{"compound": "HfNb3O8", "space_group": "P-4m2", "system": "at a pressure of 12 GPa", "method": "PET-OMat-S (machine-learned potential)", "atomic volume [Å³/atom]": 12.1}
{"compound": "PtNi2RuAl2", "space_group": "P4mm", "method": "WC", "remark": "doubtful: it includes the strain energy of another functional's geometry", "E_form [eV per atom]": -0.41}